The (112) facet of tetragonal NiRh₃ (I4/mmm, No. 139) was studied in r²SCAN, where its work function equals 4.99 eV.
Within r²SCAN, the (010) facet of orthorhombic BaCrN₂ (Cmce, No. 64) is found to have a work function of 2.03 eV.
Within r²SCAN, the (131) facet of orthorhombic Fe₃Al₂Si₄ (Cmcm, No. 63) (spin-unpolarized) is found to have a work function of 4.40 eV.
The (107) facet of tetragonal Cr₂Th₃N₆ (I4/mmm, No. 139) was studied in r²SCAN, where its work function equals 3.24 eV.
Within r²SCAN, the (100) facet of CsCl-type magnesium oxide is found to have a work function of 1.95 eV. When MgO (Fm-3m) is measured, the work function is 4.4 eV.
Within r²SCAN, the (201) facet of orthorhombic Y₃HfN₄ (Cmmm, No. 65) is found to have a work function of 1.74 eV.
The (100) surface of PrRhGe3 (I4mm) was studied in r²SCAN, where its work function equals 4.07 eV.
The (110) facet of MoSi2-type Ti₂Zn was studied in r²SCAN, where its work function equals 4.37 eV.
Within GGA-PBEsol, the (001) facet of orthorhombic Zr₃NiO (Cmcm, No. 63) (spin-unpolarized) is found to have a work function of 3.22 eV.
The (114) facet of orthorhombic MnFe₂B₄ (Immm, No. 71) was studied in GGA-PBEsol, where its work function equals 4.97 eV.
The (211) facet of L21 Pd₂MnSn was studied in r²SCAN, where its work function equals 4.38 eV.
The (311) facet of cubic Fe₆Al₂B (Fm3̄m, No. 225) was studied in r²SCAN, where its work function equals 4.47 eV.
The (303̄1) facet of hexagonal CaPt₃Al₂ (P6/mmm, No. 191) was studied in r²SCAN, where its work function equals 4.12 eV.
Within r2SCAN+rVV10, the (110) surface of In7Te (Fm-3m) is found to have a work function of 4.35 eV.
The (100) surface of ErPbH (P4/nmm) was studied in r2SCAN+rVV10, where its work function equals 3.20 eV.
Within r²SCAN, the (101̄0) facet of hexagonal TiVGaN (P6₃mc, No. 186) is found to have a work function of 3.83 eV.
Within r²SCAN, the (310) facet of monoclinic Th₃Pd₂Ge₄ (C2/m, No. 12) is found to have a work function of 3.60 eV.
The (010) surface of HfAsTe (Immm) was studied in r2SCAN+rVV10, where its work function equals 4.92 eV.
The (202̄1) facet of hexagonal Au₂ZnGa₂ (P6₃/mmc, No. 194) was studied in r²SCAN, where its work function equals 4.26 eV.
Within r²SCAN, the (221) facet of L12 Fe₃Ge is found to have a work function of 4.30 eV.
Within r²SCAN, the (100) facet of tetragonal MnFe₇ (I4/mmm, No. 139) is found to have a work function of 4.66 eV.
Within r²SCAN, the (312̄) facet of monoclinic Fe₃Pd₈ (C2/m, No. 12) is found to have a work function of 4.82 eV.
Within r²SCAN, the (031) facet of orthorhombic Sc₂Ti₃Si₄ (Pnma, No. 62) is found to have a work function of 4.24 eV.
Within r²SCAN, the (011) facet of orthorhombic Fe₂NiB (Pnma, No. 62) is found to have a work function of 4.65 eV.
The (001) facet of tetragonal MnIn₃ (P4₂/mnm, No. 136) was studied in r²SCAN, where its work function equals 4.08 eV.
Within r²SCAN, the (0001) facet of hexagonal LiGdZn₂Ge₂ (P6₃/mmc, No. 194) is found to have a work function of 3.57 eV.
Within r²SCAN, the (013) surface of orthorhombic Mn2B (Fddd) is found to have a work function of 4.58 eV.
The (101̄2) facet of hexagonal Sc₂SnN (P6₃/mmc, No. 194) was studied in r2SCAN+rVV10, where its work function equals 3.33 eV.
The (311) surface of C15 LaRh2 (Fd-3m) was studied in r²SCAN, where its work function equals 3.20 eV.
Within r²SCAN, the (100) facet of cubic HfWTc₂ (Fm3̄m, No. 225) is found to have a work function of 3.51 eV.
Within r²SCAN, the (221) facet of cubic FeIr₃ (Pm3̄m, No. 221) is found to have a work function of 4.99 eV.
Within r²SCAN, the (101̄2) facet of hexagonal Zr₅CuSn₃ (P6₃/mcm, No. 193) is found to have a work function of 4.01 eV.